Simulation summary

crystal & symmetry & case & theory & result \\
\hline
RbPaF$_6$ & #67 & - & r2SCAN+rVV10 & calculated lowest direct bandgap including spin-orbit interaction 4.41 eV \\
Cs$_4$Mg$_3$F$_{10}$ & #64 & - & HSE & calculated band-gap energy 8.54 eV \\
Co21Al2B6 & Fm-3m & - & r²SCAN & logarithmic derivative of the magnetic moment with respect to volume 1.30; B 232 GPa \\
LiRhP$_4$O$_{12}$ & #15 & - & r2SCAN shifted to the HSE06 gap & energy at which direct absorption first reaches 1 per micrometre 3.93 eV; calculated offset of the absorption onset above the band gap 0.12 eV; energy at which direct absorption first reaches 10 per micrometre 5.83 eV; α at 589 nm (direct transitions only) 0.00 per μm; η$_{max}$ of an ideal 0.5 μm thick solar cell (direct transitions only) 0.1 % \\
La$_7$CuBr$_{12}$ & #148 & - & HSE & calculated band-gap energy 0.00 eV \\
SrCoSi$_2$ & #63 & - & r²SCAN & ⟨V$_{Bader}$⟩(Sr) 18.8 Å³; ⟨V$_{Bader}$⟩(Co) 15.3 Å³; ⟨V$_{Bader}$⟩(Si) 19.2 Å³ \\
Li$_2$PbGeSe$_4$ & #8 & - & r²SCAN & principal component of the electric field gradient at the germanium site 1.13 ×10²¹ V/m²; germanium electric field gradient (EFG) asymmetry parameter 0.44; magnitude of the Ge quadrupole coupling constant 5.37 MHz; maximum germanium nuclear quadrupole resonance (NQR) frequency 0.880 MHz \\
Hf$_3$Zr$_3$CuSb$_2$ & #189 & - & r²SCAN & C$_{11}$ 228 GPa; C$_{12}$ 80.3 GPa; C$_{13}$ 85.9 GPa; C$_{33}$ 172 GPa; C$_{44}$ 86.5 GPa \\
Sn$_5$Te$_6$ & #166 & - & r2SCAN+rVV10 & ⟨V$_{Bader}$⟩(Sn) 24.9 Å³; ⟨V$_{Bader}$⟩(Te) 37.6 Å³ \\
Ba$_2$Zn$_2$Sb$_2$O & #194 & - & r²SCAN & r²SCAN energy gap without spin-orbit interaction 0.84 eV \\
YPuS$_3$ & #62 & - & HSE & calculated smallest direct band-gap energy E$_g$,dir 1.21 eV \\
Cu$_2$SbSe$_4$ & #111 & - & r²SCAN & magnitude of the Sb quadrupole coupling constant 18.5 MHz; maximum antimony nuclear quadrupole resonance (NQR) frequency 5.55 MHz; principal component of the electric field gradient at the selenium site 39.2 ×10²¹ V/m²; selenium electric field gradient (EFG) asymmetry parameter 0.25 \\
SrNiCuSi & #186 & - & r²SCAN & closest Ni–Si contact distance 2.35 angstrom; closest Cu–Si contact distance 2.40 angstrom; closest Sr–Ni contact distance 2.99 angstrom \\
Gd6IrCl10 & P-1 & 155Gd nuclear gamma resonance (NGR) spectrum & r2SCAN+rVV10 & average Mössbauer isomer shift (IS) referenced to a source in a matrix of SmPd$_3$ 0.55 mm/s \\
Y$_8$PtTe$_4$Se$_3$ & #166 & - & r2SCAN+rVV10 & calculated band-gap energy 0.00 eV \\
Y$_3$Cu$_4$In$_7$ & #12 & - & r²SCAN & imaginary part of the interband dielectric function at 0.5 eV 61; imaginary part of the interband dielectric function at 0.75 eV 51; imaginary part of the interband dielectric function at 1 eV 45; imaginary part of the interband dielectric function at 1.25 eV 40; imaginary part of the interband dielectric function at 1.5 eV 31; imaginary part of the interband dielectric function at 2 eV 19 \\
LaIn$_2$AlSe$_6$ & #15 & - & r2SCAN+rVV10 & electron effective mass for density of states calculations 1.0 m_0; effective density of states for electrons at T = 300 K 2.5e+19 per cm³; splitting between the lowest and second-lowest conduction bands 0.15 eV; m$_h$ 1.0 m_0; m$_{dh}$* 1.6 m_0; valence-band effective DOS at 300 K 5e+19 per cm³ \\
La$_3$Cu$_3$In & #63 & - & r²SCAN & principal component of the electric field gradient at the indium site -3.03 ×10²¹ V/m²; indium electric field gradient (EFG) asymmetry parameter 0.44; magnitude of the In quadrupole coupling constant 56.6 MHz; maximum indium nuclear quadrupole resonance (NQR) frequency 9.29 MHz \\
K$_3$LiRhO$_4$ & #15 & - & HSE & calculated band-gap energy 2.78 eV \\
Na$_6$Be$_2$O$_5$ & #136 & - & r2SCAN shifted to the HSE06 gap & energy at which direct absorption first reaches 1 per micrometre 4.09 eV; calculated offset of the absorption onset above the band gap 0.51 eV; energy at which direct absorption first reaches 10 per micrometre 5.14 eV; α at 589 nm (direct transitions only) 0.00 per μm; η$_{max}$ of an ideal 0.5 μm thick solar cell (direct transitions only) 0.0 % \\
BaSrAg$_2$Sb$_2$ & #164 & - & r2SCAN+rVV10 & mean atomic volume 29.5 Å³/atom \\
K$_2$SnS$_3$ (potassium trithiostannate) & #2 & - & r2SCAN+rVV10 & S 3p-band center vs. VBM (occupied states) -1.23 eV \\
Y3VPt12 & P4/mmm & - & r²SCAN & principal component of the electric field gradient at the vanadium site -3.23 ×10²¹ V/m²; vanadium electric field gradient (EFG) asymmetry parameter 0.00; magnitude of the V quadrupole coupling constant 4.06 MHz; maximum vanadium nuclear quadrupole resonance (NQR) frequency 0.871 MHz \\
Ca3P & P21/m & - & r2SCAN+rVV10 & resistivity × MFP, worst axis 102 ×10⁻¹⁶ Ω m² \\
La$_5$IrIn$_2$ & #55 & - & r²SCAN & elastic shear modulus 15.9 GPa; Young's modulus 42.7 GPa; Poisson's ratio 0.34; density 7.16 g/cm^3; B 42.6 GPa; elastic anisotropy (universal index) 1.6 \\
ZrPd$_5$Ge & #123 & - & r²SCAN & mean atomic volume 16.1 Å³/atom \\
Sc$_2$Ti$_2$O$_7$ & #12 & - & r2SCAN shifted to the HSE06 gap & energy at which direct absorption first reaches 1 per micrometre 5.58 eV; calculated offset of the absorption onset above the band gap 0.14 eV; energy at which direct absorption first reaches 10 per micrometre 5.62 eV; α at 589 nm (direct transitions only) 0.00 per μm; η$_{max}$ of an ideal 0.5 μm thick solar cell (direct transitions only) 0.0 % \\
YPt5Al & P4/mmm & - & r²SCAN & optical absorption per unit volume of a small spherical particle in water between 400 and 700 nm 10 μm²/μm³; optical absorption per unit volume of a small spherical particle in water between 700 and 1350 nm 4.8 μm²/μm³ \\
olivine lithium iron phosphate & - & - & r2SCAN+U & closest P–O contact distance 1.53 angstrom; closest Li–O contact distance 1.99 angstrom; closest Fe–O contact distance 2.12 angstrom \\
BaLa$_2$RuO$_7$ & #14 & - & r²SCAN & electron effective mass for density of states calculations 9.8 m_0; effective density of states for electrons at T = 300 K 7.7e+20 per cm³; splitting between the lowest CB and the next like-spin CB 0.01 eV; m$_h$ 13 m_0; m$_{dh}$* 9.8 m_0; valence-band effective DOS at 300 K 7.7e+20 per cm³ \\
SrInAl & Ima2 & - & r²SCAN & bulk modulus K 44 GPa \\
RaGaSnH & P3m1 & - & r2SCAN+rVV10 shifted to the HSE06 gap & zero-frequency electronic refractive index 3.84; electronic part of the relative permittivity (ε$_{el}$) 14.7; RI at 589 nm 4.60; long-wavelength Δn 0.959; Δn at 589 nm 0.772; energy at which direct absorption first reaches 1 per micrometre 0.72 eV \\